B(CH₂CH₃)(CH₃)₂ + Zn(C₂H₅)₂ → B(CH₂CH₃)₂(CH₃) + Zn(C₂H₅)(CH₃) (gas-phase ligand exchange)
functional: ωB97X-D3(BJ)
B-C distance (new bond in the first product): 1.58 Å
B-C Mayer bond order (new bond in the first product): 1.12
Hirshfeld charge on the B in the first product: 0.19 e
Zn-C distance (new bond in the second product): 1.94 Å
Zn-C Mayer bond order (new bond in the second product): 1.01
Hirshfeld charge on the Zn in the second product: 0.48 e

product complex of the gas-phase ligand exchange PtH(CH3)(cod) + BH3 → PtH2(cod) + BH2CH3, singlet; cod: 1,5-cyclooctadiene
functional: ωB97X-D3(BJ)
B-C distance (bond that the reaction forms): 1.60 Å
B-C Mayer bond order (bond that the reaction forms): 1.17